Crystal  Space group  Case  Method  Remark  Result
the reaction CH3C(CH3)N* + O* → CH3C(CH2)N* + OH* on Mo(321)  -  -  r2SCAN+rVV10//rev-vdW-DF2  not checked against measurements  reaction energy E_rxn, non-interacting separate adsorbates -0.03 eV
amorphous indium-gallium oxide (1:5 In:Ga)  -  O atom (of those within 4 Å) whose 1s level changes most at an O vacancy holding one H (charge +1)  DFT-r2SCAN  such values missed their lab check; a learned potential made the glass; some sites include a lasting rearrangement of the glass  mean magnitude of the ¹⁷O quadrupolar coupling constant C_Q over 6 sites 4.34 MHz; smallest magnitude of C_Q = e²qQ/h for ¹⁷O among 6 sites 1.78 MHz; ¹⁷O C_Q magnitude (max of 6 sites) 5.71 MHz; 1σ scatter of absolute ¹⁷O C_Q values over 6 sites 1.54 MHz
corundum (aluminium oxide)  -  Os atom occupying an Al lattice site, spin magnetic moments of 2 and 1 μB in charge states +1 and 0, respectively  DD-r2SCAN  such values missed their lab check  full width at half maximum of the emission band at 0 K for electron capture at charge +1 0.74 eV; emission FWHM at 0 K for hole capture in charge state 0 0.72 eV
monoclinic (P21/c) ZrO2 with Ba on 3.12% of the cation sites and compensating vacancies on 1.56% of the O sites  -  clamped to the polar phase's (001) plane at -3% biaxial strain, in its own lowest orientation, one quasi-random Zr31BaO63 cell  HSE06 on r2SCAN+rVV10 geometries  not checked against measurements  E_HOMO − E_HOMO(polar Pca2_1 film), anion-aligned -0.11 eV; conduction-band offset relative to the polar Pca21 film (anion-aligned) -0.15 eV
Si2ON2  Cmc21  Mo on Si's site  DD-RSH-CAM  less sure for a partly filled d or f shell; the carriers may be the host's own; a charge may not be stable; the host's gap may be too wide  (3-/4-) transition level above the valence band 7.62 eV; (3-/4-) transition level below the conduction band 0.49 eV
organosilica glass (SiCOH) with Si:CH3 = 3:2 (model composition Si27C18O45H54)  -  one Cl2 molecule, at the bottleneck in one periodic cell, closest contact 2.40 Å between Cl of the gas and H of the glass, opening centred 1.57 Å from the nearest atom of the undisturbed structure  transition-state theory on r2SCAN+rVV10  not checked against measurements; the glass is a bond-switching model; for the intact gas, which may also react with the glass; uncertain by an order of magnitude or more; a real film may be far more permeable  base-10 logarithm of the gas permeability of that cell in mol/(m·s·Pa) at 200 °C in the dilute limit -18.5; base-10 logarithm of the gas permeability of that cell in mol/(m·s·Pa) at 400 °C in the dilute limit -17.5
gas-phase dissociation AsCl2(SMe)⁻ → AsCl2 + SMe⁻  -  -  ωB97M-V//ωB97X-D3(BJ)  not checked against measurements  dissociation energy D_0 2.27 eV
aqueous Si–Si bond cleavage in Si(SiH3)(OH)2-SiH3 (a cluster model of silicon) by H2O with the assistance of H3PO4  -  3 extra explicit H2O, [etchant] = 1 M, direct route, no adduct  LC-ωPBE-D3(BJ)/SMD//B3LYP-D4  this method missed its lab check; the change with temperature is unreliable  log10 of the Eyring rate constant per bond (s⁻¹) at 80 °C and 1 M etchant -4.5; log10 of the Eyring rate constant per bond (s⁻¹) at 160 °C and 1 M etchant -3.1